{"compound": "triclinic (C6H10O4N2)Cl2", "space_group": "P-1, No. 2", "method": "r2SCAN+rVV10 shifted to the HSE06 gap", "refractive index in the long-wavelength limit": 1.77, "ion-clamped dielectric constant": 3.15, "index of refraction n for 589 nm light": 1.82, "long-wavelength refractive-index anisotropy": 0.349, "refractive-index anisotropy at 589 nm": 0.398, "V-number": 24}
{"compound": "orthorhombic Y2Mg", "space_group": "Cmcm, No. 63", "method": "r2SCAN", "principal EFG component Vzz at the Mg site [×10²¹ V/m²]": -0.23, "Mg-site field-gradient asymmetry parameter": 0.17, "size of the Mg NMR quadrupolar coupling CQ [MHz]": 1.09, "highest ν_NQR(Mg) [MHz]": 0.325}
{"compound": "monoclinic VFe6Al5", "space_group": "C2/m, No. 12", "method": "r2SCAN", "elastic stiffness C44 [GPa]": 133, "elastic stiffness C55 [GPa]": 94.5, "elastic stiffness C66 [GPa]": 117, "elastic stiffness C15 [GPa]": 17.0, "elastic stiffness C25 [GPa]": -1.6, "elastic stiffness C35 [GPa]": -29.5}
{"compound": "tetragonal ordered Mg3In0.75Ga0.25", "space_group": "P4/mmm, No. 123", "method": "r2SCAN", "width of the photon-energy range with hyperbolic dispersion [eV]": 0.00, "mean imaginary part of the interband dielectric function from 800 to 2500 nm": 43}